Calculated properties

With SCAN, we obtain for a freestanding sheet of O1 Pb4 S3 (remark: doubtful: it includes the strain energy of another functional's geometry) an energy of mixing from PbO and PbS as such sheets of 118.0 meV/atom.